compound; space group; system; theory; length of the defect's H-N bond [Å]; H···A distance (A = nearest acceptor faced by the defect H, here N) [Å]
boron nitride (BN); F4̄3m; defect pair of the H interstitial and a B vacancy (Hᵢ–V_B), q = 0, C3v; RPBE at r2SCAN's lattice; 1.028; 1.999